- rhombohedral HfP (space group R3m): DFT (r2SCAN) (remark: metallic, and in good metals electrons carry most of the heat) Pugh ratio (K/G) 1.67, speed of sound (longitudinal) 5.29 km/s, S-wave velocity V<sub>S</sub> 3.05 km/s, average acoustic velocity 3.39 km/s, T<sub>Debye</sub> 385 K, κ<sub>L</sub>,min 0.92 W/m-K